First-principles data

YMg6Hf (Cmmm) by DFT-r2SCAN → ε′(633 nm) -3.8, imaginary permittivity ε″ at 633 nm 19
La2BiTe (R-3m) by r²SCAN+rVV10 → ε′(633 nm) 8.8, imaginary permittivity ε″ at 633 nm 6.2
Ta2V3Cr (R-3m) by DFT-r2SCAN → ε′(633 nm) 5.3, imaginary permittivity ε″ at 633 nm 43
CuTa4Se8 (P63/mmc) by DFT-r2SCAN → ε′(633 nm) 11, imaginary permittivity ε″ at 633 nm 3.5
LaIrPtP2 (P4/nmm) by DFT-r2SCAN → ε′(633 nm) 3.1, imaginary permittivity ε″ at 633 nm 11
BaLaAu4 (I-4m2) by DFT-r2SCAN → ε′(633 nm) -1.7, imaginary permittivity ε″ at 633 nm 14
Ir3Ga (I4/mmm) by DFT-r2SCAN → ε′(633 nm) 7.8, imaginary permittivity ε″ at 633 nm 40
LaFe2Ni3 (P6/mmm) by DFT-r2SCAN → ε′(633 nm) -2.7, imaginary permittivity ε″ at 633 nm 25
AuGeSb (C2) by r²SCAN+rVV10 → ε′(633 nm) 20, imaginary permittivity ε″ at 633 nm 39
Pt6AgSn (P4/mmm) by DFT-r2SCAN → ε′(633 nm) -9.5, imaginary permittivity ε″ at 633 nm 27
WRh2Zn (P4/mmm) by DFT-r2SCAN → ε′(633 nm) -0.99, imaginary permittivity ε″ at 633 nm 27
SrMgAl (Pnma) by DFT-r2SCAN → ε′(633 nm) -11, imaginary permittivity ε″ at 633 nm 18
Ce3CBi (Pm-3m) by DFT-r2SCAN → ε′(633 nm) 4.0, imaginary permittivity ε″ at 633 nm 8.4
Ca2In6Ga (Cmmm) by DFT-r2SCAN → ε′(633 nm) -19, imaginary permittivity ε″ at 633 nm 23
CsCl-type LiPd (Pm-3m) by DFT-r2SCAN → ε′(633 nm) -5.5, imaginary permittivity ε″ at 633 nm 14
Sr6IrZn (C2/m) by r²SCAN+rVV10 → ε′(633 nm) -6.0, imaginary permittivity ε″ at 633 nm 7.7